Relaxed structures from a DFT study of a Si vacancy near the interface of pseudomorphic Ge on Si(001)

They can include metastable forms and reference structures, such as a clean host or a free molecule. Learned potentials proposed many of the starting structures, and made any amorphous part.

A periodic cell (Ge120Si119, charge -4), relaxed in r2SCAN:
239
Lattice="12.174 0 0 0 12.174 0 0 0 33.8162" pbc="T T T"
Ge 7.898 0.624 0.703
Ge 11.551 1.843 0.7
Ge 3.029 3.059 0.705
Ge 6.681 4.273 0.699
Ge 10.333 5.492 0.702
Ge 1.812 6.71 0.7
Ge 5.464 7.927 0.701
Ge 9.116 9.145 0.697
Ge 0.593 10.364 0.701
Ge 4.246 11.579 0.7
Ge 12.159 0.017 2.168
Ge 3.637 1.23 2.169
Ge 7.288 2.449 2.171
Ge 10.944 3.666 2.171
Ge 2.42 4.886 2.171
Ge 6.072 6.098 2.167
Ge 9.722 7.319 2.168
Ge 1.201 8.537 2.167
Ge 4.856 9.753 2.167
Ge 8.51 10.97 2.167
Ge 1.811 0.623 3.63
Ge 5.462 1.839 3.63
Ge 9.116 3.058 3.629
Ge 0.597 4.276 3.631
Ge 4.248 5.494 3.63
Ge 7.897 6.706 3.626
Ge 11.549 7.928 3.625
Ge 3.029 9.145 3.624
Ge 6.684 10.362 3.625
Ge 10.335 11.583 3.627
Ge 6.076 0.012 5.089
Ge 9.722 1.232 5.091
Ge 1.205 2.448 5.093
Ge 4.854 3.666 5.092
Ge 8.511 4.883 5.091
Ge 12.159 6.103 5.09
Ge 3.638 7.324 5.09
Ge 7.287 8.532 5.084
Ge 10.946 9.757 5.084
Ge 2.423 10.966 5.089
Ge 9.117 9.143 6.537
Ge 7.897 0.626 6.556
Ge 11.552 1.839 6.551
Ge 3.031 3.057 6.558
Ge 6.683 4.274 6.551
Ge 10.339 5.488 6.555
Ge 1.812 6.713 6.551
Ge 5.462 7.936 6.553
Ge 0.601 10.353 6.551
Ge 4.251 11.576 6.55
Ge 12.166 0.005 8.004
Ge 3.643 1.225 8.014
Ge 7.294 2.455 8.021
Ge 10.941 3.659 8.02
Ge 2.422 4.889 8.016
Ge 6.07 6.107 8.003
Ge 9.73 7.325 8.004
Ge 1.2 8.529 8.026
Ge 4.864 9.761 8.027
Ge 8.507 10.961 8.004
Ge 1.814 0.619 9.472
Ge 5.463 1.845 9.482
Ge 9.119 3.056 9.491
Ge 0.6 4.269 9.48
Ge 4.252 5.493 9.475
Ge 7.896 6.726 9.451
Ge 11.547 7.906 9.491
Ge 3.032 9.145 9.482
Ge 6.692 10.383 9.494
Ge 10.341 11.557 9.453
Ge 9.747 1.196 10.914
Ge 1.207 2.438 10.94
Ge 4.865 3.674 10.946
Ge 8.49 4.913 10.916
Ge 3.629 7.31 10.943
Ge 7.292 8.538 10.936
Ge 10.944 9.744 10.939
Ge 2.437 10.978 10.944
Ge 6.124 0.053 10.967
Ge 12.121 6.065 10.962
Ge 11.535 1.873 12.397
Ge 3.034 3.056 12.402
Ge 6.715 4.225 12.41
Ge 10.305 5.394 12.441
Ge 1.788 6.689 12.398
Ge 5.464 7.913 12.401
Ge 9.116 9.138 12.409
Ge 0.602 10.371 12.4
Ge 4.282 11.6 12.398
Ge 7.941 0.724 12.451
Ge 0.004 0.037 13.845
Ge 6.056 6.066 13.843
Ge 4.878 9.757 13.849
Ge 8.565 11.01 13.845
Ge 3.788 1.28 13.868
Ge 10.488 3.443 13.947
Ge 2.283 4.832 13.867
Ge 9.674 7.267 13.85
Ge 1.183 8.527 13.85
Ge 7.778 2.669 13.983
Ge 1.883 0.658 15.277
Ge 5.715 1.928 15.28
Ge 0.35 4.193 15.266
Ge 4.187 5.446 15.289
Ge 11.511 7.92 15.3
Ge 3.031 9.142 15.291
Ge 6.725 10.368 15.296
Ge 7.901 6.563 15.366
Ge 10.33 11.72 15.364
Ge 9.604 1.629 16.524
Ge 8.572 4.501 16.585
Ge 1.187 2.456 16.742
Ge 3.622 7.298 16.746
Ge 7.306 8.493 16.726
Ge 10.93 9.794 16.729
Ge 2.436 10.986 16.746
Ge 6.142 0.045 16.758
Ge 4.9 3.665 16.772
Ge 12.088 6.063 16.757
Si 8.006 0.678 18.106
Ge 11.468 1.797 18.128
Si 3.033 3.059 18.128
Si 6.75 4.311 18.142
Si 10.22 5.447 18.108
Si 1.782 6.681 18.133
Si 5.467 7.921 18.138
Si 9.116 9.147 18.147
Si 0.597 10.353 18.142
Si 4.279 11.596 18.131
Si 3.637 1.233 19.493
Si 7.291 2.451 19.487
Si 10.934 3.688 19.505
Si 2.421 4.874 19.498
Si 6.075 6.098 19.502
Si 9.716 7.298 19.478
Si 1.198 8.519 19.488
Si 4.865 9.757 19.487
Si 8.517 10.998 19.477
Si 12.164 12.161 19.518
Si 3.031 9.141 20.846
Si 6.697 10.369 20.846
Si 1.816 0.614 20.86
Si 5.47 1.843 20.852
Si 9.113 3.059 20.858
Si 0.588 4.278 20.86
Si 4.247 5.496 20.859
Si 7.897 6.718 20.862
Si 11.54 7.918 20.851
Si 10.335 11.563 20.87
Si 6.071 0.013 22.214
Si 9.727 1.23 22.216
Si 1.202 2.446 22.216
Si 4.854 3.665 22.218
Si 8.504 4.885 22.221
Si 12.163 6.103 22.223
Si 3.635 7.319 22.219
Si 7.292 8.543 22.22
Si 10.941 9.74 22.226
Si 2.426 10.964 22.221
Si 7.899 0.621 23.576
Si 11.552 1.837 23.58
Si 3.028 3.058 23.578
Si 6.68 4.276 23.582
Si 10.332 5.494 23.58
Si 1.811 6.717 23.586
Si 5.464 7.928 23.579
Si 9.115 9.141 23.588
Si 0.595 10.358 23.58
Si 4.252 11.572 23.582
Si 12.162 0.012 24.942
Si 3.639 1.229 24.938
Si 7.29 2.447 24.94
Si 10.942 3.665 24.94
Si 2.42 4.884 24.941
Si 6.07 6.101 24.941
Si 9.724 7.314 24.948
Si 1.202 8.538 24.949
Si 4.858 9.749 24.947
Si 8.507 10.971 24.943
Si 1.814 0.622 26.304
Si 5.464 1.839 26.303
Si 9.117 3.057 26.304
Si 0.594 4.276 26.303
Si 4.246 5.492 26.305
Si 7.896 6.708 26.307
Si 11.55 7.928 26.31
Si 3.03 9.144 26.309
Si 6.684 10.361 26.308
Si 10.335 11.58 26.305
Si 6.072 0.013 27.667
Si 9.726 1.231 27.666
Si 1.204 2.449 27.664
Si 4.855 3.664 27.666
Si 8.506 4.881 27.667
Si 12.159 6.1 27.668
Si 3.637 7.317 27.669
Si 7.291 8.534 27.669
Si 10.94 9.754 27.668
Si 2.421 10.971 27.669
Si 7.899 0.623 29.028
Si 11.552 1.841 29.027
Si 3.029 3.058 29.028
Si 6.68 4.273 29.029
Si 10.332 5.492 29.028
Si 1.811 6.709 29.029
Si 5.464 7.926 29.03
Si 9.116 9.145 29.031
Si 0.594 10.363 29.029
Si 4.247 11.58 29.029
Si 12.159 0.015 30.393
Si 3.637 1.232 30.391
Si 7.289 2.448 30.392
Si 10.942 3.666 30.391
Si 2.42 4.883 30.392
Si 6.072 6.1 30.392
Si 9.725 7.317 30.394
Si 1.202 8.536 30.391
Si 4.854 9.753 30.392
Si 8.506 10.971 30.393
Si 1.812 0.624 31.756
Si 5.463 1.84 31.756
Si 9.116 3.058 31.755
Si 0.594 4.275 31.756
Si 4.246 5.492 31.756
Si 7.899 6.709 31.757
Si 11.551 7.927 31.756
Si 3.028 9.145 31.755
Si 6.68 10.363 31.756
Si 10.333 11.581 31.756
Si 6.072 0.015 33.112
Si 9.724 1.232 33.111
Si 1.204 2.45 33.112
Si 4.854 3.665 33.112
Si 8.508 4.882 33.111
Si 12.159 6.1 33.111
Si 3.637 7.319 33.111
Si 7.289 8.535 33.11
Si 10.942 9.754 33.109
Si 2.419 10.97 33.111

A periodic cell (Ge120Si119, charge -4), relaxed in r2SCAN:
239
Lattice="12.174 0 0 0 12.174 0 0 0 33.8162" pbc="T T T"
Ge 7.907 0.599 0.704
Ge 11.56 1.816 0.704
Ge 3.038 3.034 0.705
Ge 6.69 4.251 0.706
Ge 10.342 5.47 0.703
Ge 1.82 6.687 0.705
Ge 5.472 7.904 0.705
Ge 9.124 9.121 0.706
Ge 0.602 10.338 0.704
Ge 4.256 11.554 0.707
Ge 3.645 1.206 2.172
Ge 7.298 2.424 2.173
Ge 10.95 3.641 2.171
Ge 2.428 4.86 2.173
Ge 6.08 6.077 2.173
Ge 9.734 7.294 2.174
Ge 1.21 8.513 2.173
Ge 4.862 9.728 2.175
Ge 8.512 10.946 2.174
Ge 12.167 12.163 2.173
Ge 1.82 0.597 3.632
Ge 5.471 1.815 3.631
Ge 9.126 3.031 3.631
Ge 0.601 4.251 3.631
Ge 4.254 5.469 3.632
Ge 7.907 6.685 3.632
Ge 11.56 7.903 3.635
Ge 3.035 9.119 3.634
Ge 6.688 10.337 3.636
Ge 10.34 11.553 3.633
Ge 9.731 1.205 5.094
Ge 1.208 2.422 5.093
Ge 4.862 3.641 5.092
Ge 8.517 4.856 5.091
Ge 12.169 6.076 5.095
Ge 3.643 7.291 5.098
Ge 7.298 8.509 5.096
Ge 10.948 9.728 5.097
Ge 2.427 10.945 5.097
Ge 6.077 12.164 5.097
Ge 7.905 0.597 6.558
Ge 11.558 1.81 6.556
Ge 3.034 3.033 6.553
Ge 6.692 4.245 6.551
Ge 10.342 5.468 6.554
Ge 1.819 6.681 6.564
Ge 5.472 7.899 6.557
Ge 9.123 9.118 6.561
Ge 0.601 10.336 6.559
Ge 4.253 11.554 6.561
Ge 3.64 1.21 8.02
Ge 7.299 2.424 8.022
Ge 10.949 3.638 8.013
Ge 2.422 4.849 8.026
Ge 6.083 6.067 8.014
Ge 9.735 7.291 8.023
Ge 1.208 8.508 8.022
Ge 4.863 9.725 8.02
Ge 8.515 10.946 8.022
Ge 12.164 12.16 8.024
Ge 1.819 0.595 9.485
Ge 5.468 1.817 9.481
Ge 9.127 3.039 9.48
Ge 0.595 4.23 9.488
Ge 4.258 5.461 9.476
Ge 7.905 6.682 9.479
Ge 11.558 7.903 9.488
Ge 3.037 9.118 9.481
Ge 6.688 10.335 9.482
Ge 10.34 11.547 9.489
Ge 9.73 1.212 10.939
Ge 12.168 6.062 10.938
Ge 3.649 7.286 10.934
Ge 7.31 8.51 10.942
Ge 2.417 10.939 10.946
Ge 6.076 12.164 10.942
Ge 1.186 2.4 10.966
Ge 4.861 3.64 10.952
Ge 8.53 4.868 10.951
Ge 10.949 9.725 10.96
Ge 7.908 0.588 12.397
Ge 11.543 1.756 12.445
Ge 3.027 3.022 12.408
Ge 6.697 4.257 12.408
Ge 10.348 5.498 12.426
Ge 1.821 6.685 12.39
Ge 5.475 7.906 12.393
Ge 9.118 9.12 12.425
Ge 0.606 10.329 12.427
Ge 4.251 11.546 12.4
Ge 3.604 1.182 13.868
Ge 7.297 2.416 13.857
Ge 10.951 3.636 13.852
Ge 2.426 4.862 13.857
Ge 6.118 6.099 13.867
Ge 9.865 7.357 13.915
Ge 1.135 8.457 13.873
Ge 4.866 9.723 13.866
Ge 8.6 10.99 13.882
Ge 12.02 12.061 13.946
Ge 1.744 0.56 15.303
Ge 5.455 1.795 15.306
Ge 9.143 2.98 15.325
Ge 0.583 4.306 15.326
Ge 4.269 5.487 15.303
Ge 7.978 6.725 15.301
Ge 2.998 9.121 15.278
Ge 6.729 10.336 15.282
Ge 11.495 8.333 15.514
Ge 10.382 11.084 15.578
Ge 9.744 1.063 16.706
Ge 8.553 4.862 16.75
Ge 12.16 6.228 16.701
Ge 1.175 2.424 16.753
Ge 4.863 3.643 16.756
Ge 3.69 7.333 16.762
Ge 7.498 8.59 16.79
Ge 2.248 10.874 16.78
Ge 6.042 12.128 16.765
Si 3.022 3.025 18.147
Si 6.708 4.26 18.144
Si 10.383 5.52 18.146
Si 5.575 7.943 18.125
Si 9.488 9.336 18.054
Ge 0.174 10.132 18.055
Si 4.16 11.517 18.127
Si 7.899 0.594 18.157
Si 11.514 1.791 18.153
Si 1.834 6.699 18.156
Si 9.775 7.396 19.447
Si 3.626 1.187 19.492
Si 7.294 2.426 19.497
Si 10.95 3.656 19.484
Si 2.436 4.862 19.494
Si 6.109 6.1 19.491
Si 1.209 8.51 19.52
Si 4.869 9.73 19.494
Si 8.536 10.94 19.5
Si 12.127 12.115 19.481
Si 1.787 0.577 20.835
Si 4.269 5.478 20.849
Si 7.953 6.725 20.82
Si 5.463 1.813 20.852
Si 9.127 3.046 20.856
Si 0.604 4.25 20.858
Si 11.576 7.884 20.884
Si 3.044 9.112 20.858
Si 6.697 10.35 20.851
Si 10.327 11.585 20.888
Si 9.727 1.23 22.24
Si 1.21 2.414 22.208
Si 4.865 3.646 22.212
Si 8.524 4.886 22.201
Si 12.169 6.064 22.239
Si 3.654 7.294 22.224
Si 7.303 8.52 22.21
Si 10.954 9.734 22.216
Si 2.432 10.945 22.212
Si 6.082 12.169 22.22
Si 7.902 0.61 23.59
Si 11.563 1.825 23.588
Si 3.037 3.035 23.574
Si 6.696 4.262 23.568
Si 10.341 5.464 23.591
Si 1.826 6.684 23.586
Si 5.483 7.901 23.579
Si 9.128 9.128 23.578
Si 0.607 10.338 23.579
Si 4.253 11.563 23.578
Si 3.646 1.213 24.942
Si 7.296 2.437 24.942
Si 2.433 4.859 24.943
Si 6.087 6.078 24.944
Si 9.733 7.299 24.943
Si 1.215 8.514 24.944
Si 4.867 9.732 24.934
Si 8.517 10.951 24.943
Si 12.172 12.166 24.942
Si 10.951 3.644 24.956
Si 1.821 0.605 26.306
Si 5.473 1.824 26.305
Si 9.124 3.033 26.311
Si 0.606 4.257 26.311
Si 4.258 5.469 26.305
Si 7.912 6.686 26.308
Si 11.561 7.906 26.306
Si 3.043 9.123 26.303
Si 6.69 10.342 26.303
Si 10.345 11.558 26.306
Si 9.733 1.207 27.67
Si 1.211 2.428 27.671
Si 4.864 3.645 27.671
Si 8.52 4.861 27.672
Si 12.17 6.082 27.67
Si 3.648 7.296 27.668
Si 7.299 8.514 27.666
Si 10.953 9.731 27.667
Si 2.432 10.95 27.665
Si 6.083 12.168 27.666
Si 7.908 0.599 29.032
Si 11.559 1.819 29.032
Si 3.038 3.037 29.032
Si 6.692 4.252 29.032
Si 10.345 5.47 29.032
Si 1.823 6.69 29.031
Si 5.474 7.905 29.03
Si 9.125 9.122 29.029
Si 0.606 10.341 29.028
Si 4.257 11.559 29.029
Si 3.647 1.209 30.394
Si 7.299 2.425 30.395
Si 10.951 3.644 30.398
Si 2.429 4.863 30.394
Si 6.082 6.078 30.394
Si 9.733 7.296 30.394
Si 1.212 8.515 30.395
Si 4.864 9.731 30.391
Si 8.516 10.946 30.394
Si 12.169 12.165 30.394
Si 1.821 0.6 31.758
Si 5.473 1.817 31.758
Si 9.125 3.035 31.76
Si 0.603 4.253 31.76
Si 4.256 5.47 31.758
Si 7.908 6.688 31.758
Si 11.559 7.906 31.759
Si 3.039 9.123 31.757
Si 6.69 10.338 31.758
Si 10.342 11.556 31.758
Si 9.734 1.208 33.114
Si 1.212 2.425 33.114
Si 4.864 3.643 33.115
Si 8.515 4.86 33.115
Si 12.168 6.079 33.114
Si 3.646 7.295 33.114
Si 7.299 8.512 33.115
Si 10.949 9.73 33.115
Si 2.429 10.947 33.115
Si 6.081 12.163 33.115

A periodic cell (Ge120Si119, charge -4), relaxed in r2SCAN:
239
Lattice="12.174 0 0 0 12.174 0 0 0 33.8162" pbc="T T T"
Ge 7.92 0.614 0.709
Ge 11.574 1.831 0.705
Ge 3.052 3.05 0.704
Ge 6.702 4.266 0.707
Ge 10.356 5.482 0.708
Ge 1.834 6.7 0.705
Ge 5.484 7.918 0.706
Ge 9.137 9.135 0.709
Ge 0.617 10.354 0.706
Ge 4.27 11.573 0.705
Ge 12.17 0.001 2.178
Ge 3.649 1.22 2.178
Ge 7.299 2.436 2.179
Ge 10.954 3.652 2.178
Ge 2.431 4.871 2.178
Ge 6.082 6.088 2.179
Ge 9.734 7.304 2.178
Ge 1.213 8.523 2.177
Ge 4.865 9.742 2.177
Ge 8.517 10.957 2.18
Ge 1.82 0.611 3.638
Ge 5.471 1.826 3.642
Ge 9.124 3.045 3.64
Ge 0.602 4.264 3.64
Ge 4.254 5.48 3.64
Ge 7.906 6.697 3.642
Ge 11.558 7.916 3.639
Ge 3.037 9.132 3.639
Ge 6.688 10.348 3.641
Ge 10.341 11.567 3.641
Ge 9.721 1.214 5.106
Ge 1.202 2.433 5.102
Ge 4.854 3.65 5.103
Ge 8.505 4.867 5.106
Ge 12.155 6.086 5.104
Ge 3.635 7.302 5.104
Ge 7.286 8.518 5.106
Ge 10.939 9.736 5.105
Ge 2.417 10.954 5.101
Ge 6.069 12.169 5.106
Ge 7.893 0.604 6.572
Ge 11.547 1.824 6.567
Ge 3.026 3.04 6.567
Ge 6.677 4.257 6.57
Ge 10.327 5.479 6.572
Ge 1.806 6.694 6.568
Ge 5.459 7.909 6.572
Ge 9.109 9.129 6.571
Ge 0.59 10.346 6.568
Ge 4.24 11.558 6.57
Ge 3.625 1.209 8.033
Ge 7.273 2.425 8.037
Ge 10.93 3.647 8.032
Ge 2.406 4.862 8.032
Ge 6.06 6.078 8.038
Ge 9.706 7.3 8.04
Ge 1.19 8.517 8.035
Ge 4.836 9.727 8.04
Ge 8.49 10.949 8.039
Ge 12.145 12.168 8.034
Ge 1.797 0.602 9.495
Ge 5.445 1.815 9.502
Ge 9.102 3.035 9.493
Ge 0.58 4.254 9.497
Ge 4.229 5.467 9.498
Ge 7.877 6.694 9.507
Ge 11.535 7.91 9.497
Ge 3.009 9.117 9.509
Ge 6.659 10.341 9.503
Ge 10.317 11.559 9.498
Ge 9.702 1.209 10.964
Ge 1.177 2.423 10.962
Ge 4.82 3.636 10.965
Ge 8.487 4.857 10.958
Ge 12.14 6.08 10.959
Ge 3.609 7.28 10.973
Ge 7.25 8.516 10.978
Ge 10.917 9.732 10.965
Ge 2.393 10.948 10.964
Ge 6.042 12.162 10.974
Ge 7.875 0.597 12.427
Ge 11.53 1.808 12.43
Ge 2.994 3.025 12.439
Ge 6.653 4.248 12.412
Ge 10.315 5.466 12.418
Ge 1.785 6.661 12.443
Ge 5.415 7.914 12.449
Ge 9.086 9.127 12.428
Ge 0.569 10.341 12.43
Ge 4.208 11.558 12.44
Ge 3.579 1.198 13.916
Ge 7.255 2.426 13.88
Ge 10.922 3.641 13.885
Ge 2.363 4.821 13.928
Ge 6.04 6.066 13.879
Ge 9.699 7.288 13.874
Ge 1.186 8.507 13.882
Ge 4.784 9.738 13.926
Ge 8.483 10.95 13.899
Ge 12.124 12.156 13.905
Ge 5.427 1.814 15.338
Ge 9.091 3.031 15.327
Ge 4.215 5.455 15.344
Ge 7.869 6.683 15.329
Ge 11.532 7.898 15.321
Ge 6.639 10.345 15.346
Ge 1.755 0.58 15.404
Ge 0.546 4.172 15.416
Ge 2.942 9.16 15.412
Ge 10.304 11.55 15.374
Ge 9.699 1.232 16.817
Ge 4.799 3.621 16.818
Ge 8.485 4.858 16.794
Ge 12.143 6.074 16.789
Ge 3.619 7.295 16.795
Ge 7.275 8.514 16.792
Ge 10.958 9.707 16.813
Ge 6.008 12.165 16.815
Ge 1.058 2.315 16.949
Ge 2.247 10.949 16.951
Si 7.869 0.578 18.181
Si 2.966 2.984 18.227
Si 6.655 4.238 18.196
Si 10.32 5.482 18.193
Si 1.805 6.68 18.193
Si 5.454 7.914 18.19
Si 9.101 9.153 18.177
Si 4.177 11.558 18.223
Si 11.412 1.6 18.445
Si 0.369 10.444 18.445
Si 7.264 2.407 19.543
Si 10.914 3.636 19.52
Si 2.409 4.85 19.546
Si 6.083 6.088 19.536
Si 9.754 7.332 19.529
Si 1.224 8.526 19.518
Si 4.932 9.766 19.548
Si 8.796 11.057 19.523
Si 3.476 1.151 19.614
Si 11.214 11.857 20.261
Si 6.859 10.408 20.82
Si 1.528 0.5 20.907
Si 5.406 1.796 20.883
Si 9.116 3.038 20.906
Si 0.583 4.23 20.898
Si 4.255 5.475 20.89
Si 7.928 6.711 20.881
Si 11.6 7.922 20.904
Si 3.07 9.154 20.887
Si 9.943 1.136 22.031
Si 11.093 9.931 22.028
Si 6.161 0.004 22.217
Si 4.884 3.65 22.243
Si 8.534 4.883 22.238
Si 0.017 6.08 22.24
Si 3.68 7.322 22.237
Si 7.367 8.573 22.211
Si 1.241 2.411 22.254
Si 2.47 10.985 22.253
Si 8.068 0.619 23.467
Si 9.265 9.226 23.459
Si 11.57 1.851 23.583
Si 3.064 3.05 23.597
Si 6.722 4.268 23.592
Si 10.369 5.489 23.598
Si 1.852 6.702 23.595
Si 5.531 7.94 23.573
Si 0.647 10.337 23.582
Si 4.328 11.568 23.576
Si 0.035 0.01 24.924
Si 3.7 1.218 24.939
Si 7.383 2.413 24.888
Si 6.124 6.107 24.939
Si 9.789 7.376 24.882
Si 4.911 9.748 24.948
Si 8.584 10.978 24.887
Si 10.982 3.663 24.958
Si 2.467 4.879 24.956
Si 1.248 8.528 24.956
Si 1.861 0.613 26.294
Si 5.545 1.829 26.273
Si 9.158 3.054 26.305
Si 0.638 4.272 26.314
Si 4.299 5.496 26.307
Si 7.967 6.737 26.271
Si 11.593 7.923 26.303
Si 3.081 9.137 26.309
Si 6.759 10.363 26.274
Si 10.386 11.578 26.29
Si 6.13 0.004 27.648
Si 4.916 3.653 27.646
Si 8.553 4.895 27.646
Si 9.77 1.223 27.661
Si 1.252 2.437 27.662
Si 0.023 6.097 27.67
Si 3.686 7.314 27.673
Si 7.342 8.54 27.654
Si 10.983 9.751 27.662
Si 2.465 10.964 27.664
Si 7.944 0.617 29.024
Si 11.595 1.831 29.025
Si 3.082 3.051 29.015
Si 6.729 4.28 29.014
Si 10.372 5.485 29.029
Si 1.852 6.707 29.028
Si 5.514 7.928 29.024
Si 9.161 9.14 29.028
Si 0.635 10.356 29.026
Si 4.298 11.574 29.015
Si 0.021 0.005 30.393
Si 3.679 1.223 30.385
Si 7.328 2.447 30.382
Si 10.977 3.655 30.39
Si 2.458 4.873 30.386
Si 6.11 6.097 30.388
Si 9.758 7.31 30.393
Si 1.237 8.529 30.394
Si 4.893 9.749 30.39
Si 8.542 10.963 30.392
Si 1.849 0.616 31.753
Si 5.5 1.837 31.753
Si 9.149 3.049 31.757
Si 0.629 4.266 31.754
Si 4.279 5.487 31.753
Si 7.931 6.702 31.759
Si 11.583 7.919 31.759
Si 3.063 9.14 31.756
Si 6.714 10.356 31.759
Si 10.366 11.572 31.759
Si 6.098 0.007 33.112
Si 9.749 1.22 33.116
Si 1.229 2.437 33.111
Si 4.88 3.658 33.111
Si 8.532 4.872 33.116
Si 0.011 6.088 33.113
Si 3.662 7.309 33.111
Si 7.314 8.525 33.115
Si 10.966 9.742 33.116
Si 2.447 10.962 33.112
